Calculated properties

formula  symmetry  case  method  remark  eQV_zz/h of the ⁹³Nb nucleus [MHz]  η
monoclinic HfO2  #14  C_{O}-Nb_{Hf} complex, charge 0, spin 1/2, on the O site with 4 Hf at a mean 2.20 Å, about C1 symmetry, nucleus: Nb with 6 O at 1.95 to 2.30 Å and 1 C at 2.00 Å, part of the defect, 2.0 Å from the atom with the most spin  HSE06 hybrid DFT  not checked against measurements; this charge is never the stable one  99.6  0.67